Calculated properties

compound  space group  theory  harmonic mean of the directional hole effective masses [m0]  Hill-averaged shear modulus GH [GPa]  E_VRH [GPa]  second-order elastic constant C11 [GPa]  second-order elastic constant C12 [GPa]
Cs2RbF3  I4/mmm  PBE  2.113  10.28  26.59  34.83  17.49